Calculations on KSn₄(PO₄)₃ (R3c, no. 161) with r2SCAN meta-GGA (remark: signs depend on the cell's orientation) yield a second-order non-linear optical coefficient d31 of -1.28 pm/V, a second-order non-linear optical coefficient d33 of 0.27 pm/V and a second-order non-linear optical coefficient d22 of -0.03 pm/V. Calculations on Ag₂SnSiS₄ (Pmn2₁, no. 31) with r2SCAN meta-GGA (remark: signs depend on the cell's orientation) yield a second-order non-linear optical coefficient d33 of 21.4 pm/V, a second-order non-linear optical coefficient d31 of -11.5 pm/V and a second-order non-linear optical coefficient d32 of -6.06 pm/V.